formula, symmetry, system, method, remark, electron work function [eV]
rhombohedral Fe3Ni(0001), R-3m, 5.7 Å film, LDA, -, 3.92
TiNbNi2Zn2, -, "(10-10) film, about 15 Å thick, with Pt for the outermost Ni", HSE06, -, 4.91
NbMo2SSe5, -, "neutral Se vacancy (site 1 of 5) in a sheet, 27-atom cell", rev-vdW-DF2, doubtful, 5.46
Ti3PdAl2, -, "slab model of the (100) surface, about 10 Å thick ({110} on the underlying tetragonal axes), with Zn for the outermost Al", r2SCAN, doubtful, 3.81
tetragonal Ta4WMn5(110), P4/mmm, 8.5 Å film, r2SCAN, -, 4.74
tetragonal Ag4CuZn5(101), P4/mmm, 11.5 Å film, PBEsol, -, 4.36
L12 PuPd3(111), Pm-3m, 9.3 Å film, PBEsol, -, 4.15
trigonal HfSeTe, P-3m1, "nanosheet, 2 layers", LDA, doubtful, 5.06
tetragonal Ti2CoGa(110), P4/mmm, 9.8 Å film, r2SCAN+rVV10, -, 4.28
hexagonal Ti2Al(10-10), P63/mmc, 7.8 Å film, HSE12s, -, 4.03
AuAgSb, F-43m, "(110) surface, 18.2 Å film", optB86b-vdW, -, 4.81
orthorhombic HfB(001), Cmcm, 11.2 Å film, r2SCAN, -, 3.25
Ti6Al2C, Fm-3m, "(111) surface, 14.1 Å film", r2SCAN, doubtful, 4.24
tetragonal YPd2Si2(100), I4/mmm, 10.2 Å film, HSE06, -, 4.34
orthorhombic Ru2Si(010), Pnma, 6.0 Å film, r2SCAN, -, 4.84
monoclinic Ta2RuPt(001), C2/m, 14.5 Å film, HISS+SOC, -, 4.40